When one H2 molecule on free-standing pristine monolayer InSe is calculated with transition-state theory on RPBE-D3(0) on r²SCAN+rVV10 geometries (remark: not checked against measurements; rough, by a factor of ten or more; no tunnelling), the log10 of the permeation rate per pore in s⁻¹ from the gas at 1 bar and 25 °C is -24.7 and the log10 of the permeation rate per pore in s⁻¹ from the gas at 1 bar and 400 °C is -7.0.